First-principles data

Q: What does ωB97M-V/SMD//B3LYP-D4 give for TS3 of F⁻ attack on the Zr-O bond of the Zr(OH)F₂-OZr(OH)₃ cluster model of ZrO₂ in aqueous solution (3 further explicit waters, etchant at 1 mol/L, a path on which the metal first binds the new group; at this point: Zr-O breaks)?
A: The Wiberg bond index (WBI) for the Zr-O bond to the departing group is 0.05, the IAO net charge q(Zr) of the central atom is 1.88 e and the IAO atomic charge on the departing O atom is -0.89 e.

Task: estimate the binary-encounter-Bethe (BEB) theory on Hartree-Fock orbitals with an ωB97M-V threshold result for gaseous [Al(NMe2)3]2 (name: tris(dimethylamido)aluminium dimer) (remark: this method missed its lab check).
Answer: maximum total EI cross section 50.9 Å²

Task: estimate the r2SCAN with semicore states result for an O atom (bonded to 2 Ga and 1 Zn at 1.85 to 1.95 Å) (the higher in coupling of 2 such) in a-GaZnO (Ga:Zn = 1:1) (defect-free, quenched sample 8) (remark: such values missed their lab check; a learned potential made the glass).
Answer: oxygen-17 quadrupolar coupling C_Q 6.39 MHz

Q: What does r2SCAN+rVV10 give for layered hexagonal (held flat) Al0.67Sc0.33N with Ca on 2.08% of the cation sites and Si on 2.08% of the cation sites (stress-free, one quasi-random Al30Sc16SiCaN48 cell)?
A: The average effective coordination number of Si is 4.5, the mean bond length at Si sites is 1.862 Å, the average effective coordination number of N is 4.5 and the mean bond length at N sites is 2.015 Å.

Q: What does r2SCAN on r2SCAN+rVV10 geometries give for a surface Al atom (bonded to 3 O, and to N of the adsorbate; 2.2 Å below the adsorbate-free surface's top heavy atom) beside the adsorbed product of the step O-H* + SiH(NMe2)3 → O-SiH(NMe2)2* + HNMe2 on chlorinated α-Al₂O₃ (0001), terminal Cl at 5.1 nm⁻², bridging OH at 5.1 nm⁻² (coverage 0.73 per nm²) (remark: the product may have lower forms)?
A: The Bader effective charge of aluminum in the ground state is 2.47 e and the atoms-in-molecules (AIM) charge on Al with the core vacancy present and its charge counted is 2.91 e.

Task: estimate the r²SCAN result for an O atom (bonded to 1 In, 1 Ga and 2 Zn; 3.07 Å from the defect) at an O vacancy holding two H (charge +2; as one H on metal and a hydroxyl; the missing O was bonded to 2 In and 2 Zn; nearest metals Zn at 1.9 Å, In at 2.2 Å, In at 2.5 Å, Zn at 2.6 Å and Ga at 3.3 Å) in amorphous indium gallium zinc oxide with an atomic ratio of In:Ga:Zn = 1:1:2 (remark: not checked against measurements; a learned potential made the glass; without the cell's charged background, about 0.2 eV higher per unit of positive charge; with the core hole its sign may differ).
Answer: initial-state contribution to the O 1s binding energy shift from the average over O atoms in the defect-free film 0.52 eV and initial-state O 1s core-level binding energy shift relative to the same atom in the defect-free structure 0.22 eV

Q: What does HSE06 give for a Be–Be defect pair (Be_{Al}–Be_{Al}) in B3 AlAs (in its lowest form at each charge) (remark: the pair may not be bound; not checked against measurements)?
A: The (-1/-2) charge transition level above the VBM at -1.5% hydrostatic volume change is 0.420 eV, the (-1/-2) charge transition level above the VBM at +1.5% hydrostatic volume change is 0.432 eV, the charge transition level ε(-1/-2) relative to the VBM at -2% biaxial strain in the (001) plane, most favorable defect orientation is 0.423 eV, the (-1/-2) charge transition level above the VBM at -1% strain under uniaxial stress along [110], most favorable defect orientation is 0.401 eV and the (-1/-2) charge transition level above the VBM at +1% strain under uniaxial stress along [110], most favorable defect orientation is 0.407 eV.

Q: What does rev-vdW-DF2 give for solid Pd(C8H11O2)2 (C8H11O2 has SMILES CC(=O)C1=C([O-])CCCC1) (molecular crystal, space group Pbca, 4 formula units per primitive cell) (remark: this method missed its lab check on differences between like compounds; melting and decomposition are ignored; this method overstates metal-organics' vapor pressures, on average over tenfold; this functional's sublimation energies depend on the pseudopotentials)?
A: The log10(p_vap/Pa) at 25 °C is -10.7, the log10(p_vap/Pa) at 225 °C is 0.7, the log10(p_vap/Pa) at 275 °C is 2.2, the log10(p_vap/Pa) at 325 °C is 3.5 and the sublimation point at 1 Torr is 546 K.

Task: estimate the HSE06 on r2SCAN geometries result for an In atom (bonded to 5 O; 2.82 Å from the defect) at interstitial H (charge +1; as a hydroxyl; nearest metals In at 2.6 Å, In at 2.6 Å, In at 2.6 Å, In at 2.8 Å and In at 3.4 Å) in a-InZnO (In:Zn = 5:1) (remark: such values missed their lab check, which had only other elements; a learned potential made the glass).
Answer: ¹¹⁵In quadrupolar coupling constant C_Q 237 MHz

Q: What does r²SCAN give for a Zn atom (bonded to 4 O; 3.92 Å from the defect) at an O vacancy (charge 0; the missing O was bonded to 2 In and 1 Ga; nearest metals Zn at 1.5 Å, Ga at 1.8 Å, In at 2.2 Å, In at 2.4 Å and In at 3.7 Å) in amorphous indium gallium zinc oxide with an atomic ratio of In:Ga:Zn = 1:2:1 (remark: such values missed their lab check; a learned potential made the glass)?
A: The C_Q (e²qQ/h) of ⁶⁷Zn is 16.8 MHz and the quadrupole asymmetry parameter η is 0.48.

Q: What does ωB97M-V/SMD//B3LYP-D4 give for hydrolytic cleavage of the silicon–germanium bond of the SiGe model compound Si(GeH₃)(SiH₃)(OH)-GeH₃ by H2O in an aqueous medium (3 further explicit waters, in pure water, direct path with no adduct) (remark: this method missed its lab check; the change with temperature is unreliable; ωB97M-V's barriers for Ge and SiGe are far above those from measured etch rates)?
A: The free energy of activation ΔG_act (80 °C, max. rise from reactants or any prior minimum) is 99.7 kJ/mol, the common logarithm of the transition-state theory (TST) rate per bond per second in pure water at 80 °C is -1.9, the free energy of activation ΔG_act (160 °C, max. rise from reactants or any prior minimum) is 114.1 kJ/mol and the common logarithm of the transition-state theory (TST) rate per bond per second in pure water at 160 °C is -0.8.

Task: estimate the r²SCAN result for MgZnO2 (Pmc21) with In on 6.25% of the Mg sites (1.3×10²¹ cm⁻³) (ordered alloy, periodic array of neutral dopants, at the undoped r2SCAN lattice, no spin-orbit coupling) (remark: the same calculation in HSE06 missed its lab check).
Answer: Drude optical mass parallel to a for the undoped host bands rigidly filled with the same number of conduction electrons 0.496 mₑ, electron optical effective mass along b from the rigid bands of the pristine host at equal carrier density 0.516 mₑ and rigid-band optical mass m*_opt along c of the undoped crystal at matched electron density 0.505 mₑ

Task: estimate the r2SCAN with HSE06 band edges result for Fe incorporated on the B sublattice in Al₇BN₈ (Cm, no. 8) (an ordered alloy) (remark: less sure for a partly filled d or f shell; a charge may not be stable; the carriers may be the host's own; the host's gap may be too narrow; this method missed its lab check).
Answer: (1−/2−) thermodynamic transition level above the valence band edge 5.00 eV and (1−/2−) thermodynamic transition level below the conduction band edge 0.08 eV

Task: estimate the ωB97X-D3(BJ) result for the transition state for gas-phase ligand exchange between Co(CH₂CHCH₂)(CO)₃ and Al(C₂H₅)₃ to give Co(C₂H₅)(CO)₃ and Al(CH₂CHCH₂)(C₂H₅)₂ (singlet path, step 2 of 2).
Answer: Al–C separation for the bond created by the reaction 2.39 Å and MBO(Al–C) for the bond formed during the reaction 0.70

Q: What does LAK on r2SCAN geometries give for an O atom (bonded to 2 Ga and 1 Zn; 3.81 Å from the defect) at interstitial H (charge -1; as a hydroxyl; nearest metals Ga at 2.4 Å, Zn at 2.5 Å, Ga at 2.7 Å, Zn at 2.8 Å and Ga at 2.9 Å) in amorphous Ga-Zn oxide (Ga:Zn = 2:1) (remark: such values missed their lab check; a learned potential made the glass; metals trap two of the electrons; includes a lasting rearrangement of the glass)?
A: The oxygen-17 quadrupolar coupling C_Q is 4.44 MHz.

Q: What does r²SCAN give for interstitial Zn in amorphous La₂Si₂O₇ (Fermi level at mid-gap) (remark: not checked against measurements; a learned potential made the glass)?
A: The ground-state charge state is 2 e.

Task: estimate the r2SCAN+rVV10 result for (001)-oriented polar orthorhombic ZrO₂ (space group Pca2_1) between short-circuited titanium-terminated TiN(111) electrodes (8 cation planes thick, rock-salt TiN strained to fit the film, abrupt single-domain model, polarization counted from cubic fluorite, with 1 O added for each outermost cation at its top interface, polarized away from the top interface, at the interface that the polarization points toward) (remark: not checked against measurements; the film reconstructed here).
Answer: film–electrode spacing, measured from the outermost cations to the first electrode plane 2.66 Å, interface-plane rumpling on the electrode side 0.17 Å, areal Bader charge density of the nearer half of the electrode 6.00 e/nm², mean O Bader charge (outermost O sites of the film) -1.42 e and maximum height of the film's O atoms above its outermost cation plane 1.52 Å

Task: estimate the rev-vdW-DF2 result for a parallel bilayer of WS2 sliding from AbA BcB to AbA CaC stacking (sites lettered from the bottom, anions in capitals) (remark: not checked against measurements; this method probably binds layers somewhat too strongly).
Answer: interlayer BE 22.25 meV Å⁻², energy barrier for interlayer sliding 15.34 meV per unit cell and areal sliding energy barrier 1.762 meV Å⁻²

Task: estimate the PBEsol on HSE06 geometries result for a Li–N defect pair (Li_{Mg}–N_{O}) in rock salt MgO (charge +3, spin 1/2, about Cs symmetry, nucleus: Li with 3 O at 1.84 to 1.85 Å, 1 N at 1.86 Å and 3 Mg at 2.45 Å, part of the defect, 1.86 Å from the atom with the most spin).
Answer: ⁷Li isotropic hyperfine coupling constant 24.5 MHz, lithium-7 axial hyperfine parameter (A∥ − a_iso)/2 4.69 MHz, ⁷Li quadrupolar coupling constant C_Q -0.32 MHz and atomic spin population (Voronoi partitioning) 0.032 electrons

Task: estimate the harmonic transition-state theory on r2SCAN+rVV10//rev-vdW-DF2 result for bond cleavage in RhCl(CO)₂* yielding Rh(CO)₂* and Cl* on the Al/Rh-terminated (110) facet of RhAl decorated with Rh adatoms at 15.8 nm⁻² (1.01 nm² cell) (remark: the same calculation in rev-vdW-DF2 missed its lab check on clean surfaces' barriers; may be too fast, as any rise to the separated fragments isn't counted).
Answer: log10 of the probability of reaction per surface impingement from the gas at 300 °C 0.0

Q: What does HSE06 (partly with r2SCAN force constants) + T-matrix and Boltzmann transport give for interstitial N in bixbyite In2O3 (Ia-3) (charge +3, no free-carrier scattering) (remark: the same calculation in r2SCAN missed its lab check on dopants that give free carriers; the defect's scattering is probably a little low; rough, as it's largely extrapolated to long waves; rough, as an atom is too loosely held to be harmonic)?
A: The phonon heat conductivity for 1 × 10²¹ defects per cubic centimeter at 300 K is 4.96 W m⁻¹ K⁻¹.

Q: What does HSE06-D3(BJ)//r2SCAN+rVV10 give for the reaction Si-H* + Si(OEt)4 → Si-OEt* + SiH(OEt)3 (ligand's swap with surface hydrogen) on Si(100)-2×1 fully terminated by H–Si–Si–H dimers (1.18 nm² cell) (remark: not checked against measurements; a lower path may exist)?
A: The barrier height ΔE‡ referenced to the adsorbed reactant state is 1.39 eV, the ΔE_TS (vs. separated reactants) is 0.68 eV, the reverse barrier from the adsorbed products is 0.88 eV and the overall ΔE‡ including the desorption step (greatest rise from any state to any that follows it) is 1.39 eV.

Q: What does DD-RSH-CAM give for Au in an interstitial position in 3C-SiC (remark: a lower state may be missing; the guest may have taken a host atom's site; this method missed its lab check on levels)?
A: The full width at half maximum of the emission band at 300 K for electron capture at charge +2 is 0.37 eV.

Task: estimate the r2SCAN+rVV10 result for the band of the Si-O stretch of OH bonded to Si (mixed with the torsion of OH bonded to Si; 2 modes per cell) at the reacting site after the step O-H* + Hf(NEtMe)4 → O-Hf(NEtMe)3* + HNEtMe on (101)-oriented alpha-cristobalite SiO₂ with 4.9 Q3 Si-OH surface sites per nm² (1.6 nm² cell) (remark: the product may have lower forms).
Answer: avg. bond length (stretching bonds) 1.607 Å, Cartesian spring constant between the bonded atoms along the internuclear axis 28.6 eV/Å² and proportion of the band due to the named motion 45 %